Computed values

LiSb2 [Cmcm], -0.75% biaxial strain in the (100) plane
functional: r2SCAN+D3(BJ)
calculated band-gap energy: 0.00 eV

tetragonal TlIn [P4/mmm]
functional: LDA
calculated band-gap energy: 0.00 eV
experiment: TlIn (phase not stated): band gap = 0 eV (a metal, no gap)